When a neutral O interstitial in Ba3Ti2SnO9 (Cmm2) (30-atom cell, from the pure elements) is calculated with r2SCAN+D3(BJ), the formation energy is 1.7 eV. We ran r2SCAN meta-GGA on the (100) surface of Al2BP2As (I-4m2) (9.1 Å film) and found that its surface energy is 0.9 J/m2. When Hf2ZrTaFe8 (P3m1) is calculated with DFT (PBEsol), the bulk modulus is 183 GPa. When Fe3InSn2 (Cmmm, No. 65) is calculated with DFT (PBEsol) (remark: not the ground state), the transverse speed of sound in a polycrystal is 2.857 km/s and the elastic Debye temperature is 366.7 K. We ran r2SCAN meta-GGA on Pt_Ni in a sheet of F6NiSn2 (1/4 substitution) (remark: doubtful) and found that its net spin moment of the cell is 8 μB. We ran HSE06 hybrid DFT on Co3FeGa2(1 1 0) surface (P4/mmm, No. 123) (4.0 Å thick layer) (remark: doubtful) and found that its work function is 4.7 eV. When Ag substituting for Pd (site 3 of 3) in FePd3 (C2/m) (1 in 24) is calculated with r2SCAN meta-GGA, the lattice constant a is 5.501 Å, the lattice constant b is 5.501 Å, the lattice constant c is 8.124 Å, the mean distance from the doped site to its 12 nearest neighbours is 2.757 Å and the change in volume per atom is 0.483 %. We ran DFT (PBEsol) on the (10-10) surface of SmPdZn (P-62m) (6.2 Å film) and found that its spin polarisation near the Fermi level is 92.42 % and its largest spin moment on one atom is 5.691 μB. We ran HSEsol on Co2Ni3(1 1 0) surface (I4/mmm, No. 139) (6.9 Å thick layer) (remark: doubtful: the run may have ended in a false, metastable or unconverged electronic or spin state) and found that its magnetic moment is 1.3 μB/atom. When Ga2MoTi3(1 1 0) surface (P4/mmm, No. 123) (11.3 Å thick layer) is calculated with r2SCAN meta-GGA, the density of states within about 0.2 eV of the Fermi level is 0.836 states/eV per atom. When the (100) surface of NaPSe3 (P-1) (5.9 Å film) is calculated with r2SCAN meta-GGA, the surface energy is 0.1 J/m2. We ran GAM on neutral Vac_Ti (site 3 of 3) in N3Ti2Zr (P-3m1, No. 164) (pure-element reservoirs, 48-atom supercell) (remark: doubtful: it includes the strain energy of another functional's geometry) and found that its formation energy is 2.7 eV.